Simulation summary

Formula; Space group; System; Functional; Remark; Result
stepped Si(001)-(2×1) with nonrebonded SB steps, H-terminated except at the reaction site; -; reaction Ga(CH3)3(g) → Ga(CH3)2* + CH3* (dissociative adsorption) at two neighbouring atoms of a step's edge (bare Si and bare Si), periodic surface cell, 4.73 nm²; r2SCAN+rVV10; "not checked against measurements; its electronic state is in doubt"; binding energy before reaction (negative if bound) -0.47 eV
Y on Hf's site near the interface of amorphous HfO2 on amorphous SiO2; -; 0.1 Å into the amorphous HfO2 from interface 2, at a site bonded to 7 O, Fermi level at the VBM of amorphous HfO2, against hcp Y and hcp Hf; HSE06; "one site in one model; a hybrid's energy for a metal is a doubtful reference; not checked against measurements"; ΔHf (q = -1) 2.80 eV
reconstructed β-Si3N4(0001) surface, free of adsorbates; -; one impact of a neutral 35 eV Ar atom, perpendicular incidence, impact site 0.1 Å from the centre of the largest hollow among the top atoms, path missing N (1.7 Å below the top) by 0.24 Å and Si (1.9 Å below the top) by 1.54 Å, slab temperature 0 K, depth origin at the host's highest atom, increasing downward; r2SCAN molecular dynamics; one trajectory, not a mean; "kinetic energy of the impinging particle at a simulation time of 48.2 fs 0.73 eV; kinetic energy of the impinging particle at a simulation time of 90 fs 0.27 eV; kinetic energy of the impinging particle at a simulation time of 162.4 fs 1.30 eV; kinetic energy of the impinging particle at a simulation time of 184.4 fs 3.00 eV; kinetic energy of the impinging particle at a simulation time of 200.2 fs 4.05 eV; kinetic energy of the impinging particle at a simulation time of 229.6 fs 4.35 eV"
otherwise adsorbate-free Al0.5Ga0.5N(10-10) surface; -; reaction CH3* + H* → CH4(g) (recombinative desorption) at two bonded surface atoms (Ga-CH3 and N-H), periodic surface cell, 1.27 nm²; RPBE//r2SCAN+rVV10; "not checked against measurements; one random arrangement of the alloy"; "E_rxn to fully separated products 1.10 eV; reaction energy with products still adsorbed 1.21 eV; E_des (product) -0.11 eV"
6-layer stack of BN in Ab Bc Ca Bc Ab Bc stacking; -; stacking notation starts at the bottom, capitals mark anions; LDA; "not checked against measurements; the LDA lacks long-range dispersion"; binding energy per interface between layers 10.28 meV/Å²
hydroxylated monoclinic HfO2(-111) surface (2.3 terminal OH/nm², 2.3 bridging OH/nm²); -; "C atom (bonded to 3 H and C; one of 12 alike) of intact adsorbed Hf(OtBu)4, areal coverage of 0.57 per square nanometer"; PBEsol ΔSCF on r2SCAN+rVV10 geometries; its lab check passed, but had no case like this; EB(C 1s) (adsorbate-free surface E_vac = 0, calibrated to one experimental line) 289.43 eV
3-layer stack of α-In2Se3-type Ga2Se3 (fourfold side up) in AcBbA BaCcB CbAaC stacking; -; stacking notation starts at the bottom, capitals mark anions; optB86b-vdW; "not checked against measurements; rough, as the gap is nearly or fully closed"; "VBM relative to the vacuum level above -4.027 eV; E_CBM − E_vac (top side) -4.122 eV"
Co2MoB4; Immm; (100) surface orientation, [010] transport direction, no grain boundaries, purely diffuse surface scattering; r2SCAN + a Boltzmann size-effect model; "not checked against measurements; its bulk resistivity comes from a calculation that missed its lab check"; "thin-film resistivity at 295 K and 5 nm thickness 17.5 micro-ohm cm; thin-film resistivity at 295 K and 10 nm thickness 13.3 micro-ohm cm; thin-film resistivity at 295 K and 20 nm thickness 11.1 micro-ohm cm"
non-crystalline Ga-Zn oxide of metal composition Ga:Zn = 2:1; -; "H atom (of a hydroxyl; nearest O at 0.984 and 1.72 Å; its O has Ga at 1.91 Å (which has 5 O), Zn at 1.93 Å (4 O)) at interstitial H (charge +1; as a hydroxyl; nearest metals Ga at 2.4 Å, Ga at 2.5 Å, Zn at 2.5 Å, Ga at 2.6 Å and Ga at 3.4 Å)"; LAK on r2SCAN geometries; "such values missed their lab check, which had only other elements; a learned potential made the glass; includes a lasting rearrangement of the glass"; "²H QCC (C_Q) 0.228 MHz; EFG tensor asymmetry 0.04"
alpha-PbO2-type polymorph of TiO2 with 1 gallium and 1 vanadium co-substituted for titanium in every 16 formula units; -; lowest-energy configuration found, zero stress; PBEsol; "the same calculation in r2SCAN+rVV10 missed its lab check; these methods wrongly put other TiO2 phases below rutile; the α-PbO2-type cell's phonons weren't tested"; total energy with respect to the rutile phase -22.9 meV per formula unit
nickel disilicide; Fm-3m; Cr substitutional on Ni; RPBE on r2SCAN geometries; not checked against measurements; solution energy of Cr relative to bulk Cr and bulk Ni 0.78 eV
HfO2/SiO2 on Si0.5Ge0.5(001) strained to Si; -; "added Cl atom (bonded to 1 Si at 2.07 Å; 0.4 Å into the amorphous SiO2 from the Si0.5Ge0.5/SiO2 interface at the channel's upper face) at a Si dangling bond (backed by one Ge, one O and one Si) with added Cl (charge 0; 0.2 Å into the Si0.5Ge0.5 from the Si0.5Ge0.5/SiO2 interface at the channel's upper face) in a stack"; PBEsol ΔSCF on HSE06 geometries; "atoms' shifts narrowly missed their lab check; one small model of the interface; the alloy is an ordered stand-in"; Cl 2p3/2 core-level energy below the Si0.5Ge0.5 valence band maximum, with one-point calibration to experiment 199.31 eV